Simulation summary

Task: estimate the r²SCAN result for Pt₂RuNb in P4/mmm.
Answer: lattice constant a 3.863 Å and lattice constant c 4.058 Å

Task: estimate the GGA-PBEsol result for a neutral vacancy on the C sublattice (site 3 of 7) in TiNb₃Hf₃C₇ in Cm (pure-element reservoirs, 42-atom supercell).
Answer: defect formation energy 0.16 eV

Q: What does HSE give for the (010) facet of TiZrGe₂O₈ in Cmm2 (9.8-Å-thick slab)?
A: The mean distance to the nearest neighbour is 1.858 Å, the distance between the film's outermost nuclei is 8.877 Å and the shortest distance between two atoms is 1.777 Å.

Q: What does r²SCAN give for the (101̄0) facet of Al₃RhRu₂ in P3̄m1 (7.3-Å-thick slab)?
A: The surface energy is 2.83 J/m2.

Q: What does r²SCAN give for a Sb-on-Ti substitution in B11 AgTi (1-in-16 replacement)?
A: The density of states within about 0.4 eV of the Fermi level is 0.570 states/eV per atom.

Task: estimate the GGA-PBEsol result for the (100) facet of InAg₂Sr₂ in P4/mbm (8.1-Å-thick slab) (remark: doubtful: this method may have relaxed the cell to another structure than the given one).
Answer: density of states within about 0.2 eV of the Fermi level 0.549 states/eV per atom

Task: estimate the r²SCAN result for an Al-on-Hg substitution in HgCs₂F₅ in P4/mmm (1-in-4 replacement).
Answer: density of states within about 0.4 eV of the Fermi level 0.316 states/eV per atom

Task: estimate the HISS result for the (11-20) surface of InSnBr3 in R3c (8.0 Å film).
Answer: calculated smallest direct gap 3.189 eV

Task: estimate the HSE result for Ag₆Au₂Fe in P1̄.
Answer: density of states within about 0.4 eV of the Fermi level 0.250 states/eV per atom, spin polarisation near the Fermi level -9.92 % and largest spin moment on one atom 3.595 μB

Task: estimate the r2SCAN+SOC result for a neutral Ru vacancy in LaRuIn5 in P4/mmm (28-atom cell).
Answer: density of states within about 0.4 eV of the Fermi level 0.396 states/eV per atom

Q: What does DFT-LDA give for a neutral vacancy on the Rh sublattice in InNiRhZr in F4̄3m (supercell size: 32 atoms)?
A: The density of states within about 0.4 eV of the Fermi level is 0.763 states/eV per atom.

Q: What does r²SCAN give for Ge substituting for Si (5-fold site) in SrCuSi3 in I4mm (1 in 27)?
A: The lattice constant a is 4.270 Å, the lattice constant c is 9.870 Å, the mean distance from the doped site to its 5 nearest neighbours is 2.575 Å and the change in volume per atom is 0.460 %.

Q: What does r2SCAN+rVV10 give for the (10-10) surface of Hf2NiAsP in P63/mmc (9.8 Å film) (remark: doubtful: it includes the strain energy of another functional's geometry)?
A: The surface energy is 2.17 J/m2.

Task: estimate the r²SCAN result for a S-on-O substitution in NbLi₈O₆ in R3̄ (dopant: S, 16.7%).
Answer: lattice constant c 16.16 Å, mean distance from the doped site to its 7 nearest neighbours 2.370 Å and change in volume per atom 15.55 %

Task: estimate the HISS result for a neutral F interstitial in SrCoAsO6 in P312 (27-atom cell).
Answer: calculated widest gap near the Fermi level 2.325 eV, calculated gap between filled and empty levels 2.325 eV, net spin moment of the cell 3 μB and largest spin moment on one atom 1.119 μB

Task: estimate the HSE result for a (11-20) film of RbNaTlBi (about 11 Å thick (on the ordered crystal's own axes)).
Answer: ionization energy 3.11 eV

Task: estimate the HSE result for the (100) facet of CsGaBr₄ (cesium tetrabromogallate) in Pnma (12.2-Å-thick slab).
Answer: electron affinity 2.77 eV

Task: estimate the GGA-PBEsol result for the (100) facet of WV in Cmmm (7.7-Å-thick slab).
Answer: work function 3.88 eV

Q: What does WC give for ZrTiPt2Pd4 in P4/mmm (remark: doubtful: it includes the strain energy of another functional's geometry)?
A: The energy of mixing from ZrPtPd2 and TiPtPd2 in the P4/mmm structure is 5.508 meV/atom.

Task: estimate the HSE03 result for Zn₂Au₂Ca₃Sb₄ in P3̄m1.
Answer: density of states within about 0.4 eV of the Fermi level 0.079 states/eV per atom

Task: estimate the r2SCAN+D3(BJ) result for a Ge-on-Ti substitution in δ′-dititanium nitride in I4₁/amd (1-in-20 replacement).
Answer: density of states within about 0.4 eV of the Fermi level 0.516 states/eV per atom

Task: estimate the DFT-LDA result for HfIrCoAl in F-43m.
Answer: net moment 0.16 μB/atom

Q: What does HSE give for Tl substituting for In in InGeI3 in Cmcm (1 in 6)?
A: The calculated widest gap near the Fermi level is 2.320 eV and the calculated gap between filled and empty levels is 2.320 eV.

Task: estimate the GGA-PBEsol result for the (010) facet of CoFe₂Mn₃ in Cmm2 (5.9-Å-thick slab) (remark: doubtful).
Answer: work function 4.96 eV